Q: What does r²SCAN on r²SCAN+rVV10 geometries give for one Kr atom in amorphous Nb2O5 (remark: not checked against measurements; a learned potential made the glass)?
A: The solution energy at the lowest site (from the free gas, negative if bound, median over 5 cells) is 0.67 eV.

Q: What does rev-vdW-DF2 on r²SCAN+rVV10 geometries give for one Cl2 molecule in glassy GeSe2 (remark: not checked against measurements; a learned potential made the glass; for the intact gas, which may also react with the glass; in some cells the gas is partly an ion, which semilocal DFT favours)?
A: The solution energy at the lowest site (from the free gas, negative if bound, median over 5 cells) is -0.66 eV.